First-principles data

Crystal & Case & Method & Remark & Apparent activation barrier, referenced to the gas-phase reactant [eV] \\
\hline
reaction Ru(cymene)(tmm)* → Ru(cymene)* + tmm* on Ru(0001) precovered with 5.0 H per nm² & 1.59 nm² cell, cymene: p-cymene, tmm: trimethylenemethane & optB88-vdW//rev-vdW-DF2 & the same calculation in rev-vdW-DF2 missed its lab check on clean surfaces' barriers; the search may have missed a lower arrangement of the layer; any barrier to entering the layer is left out; DFT didn't follow the whole path & -0.75 \\